Calculated properties

| Formula | Space group | Case | Theory | Direction-averaged hole mass mh (harmonic mean) [m_e] | Strain energy [meV/atom] | Direction-averaged in-plane stress σip (positive for tension) [GPa] |
|---|---|---|---|---|---|---|
| orthorhombic TiGeSi2O8 | Immm | -1% (100) biaxial strain | PBEsol | 1.411 | 2.530 | -4.520 |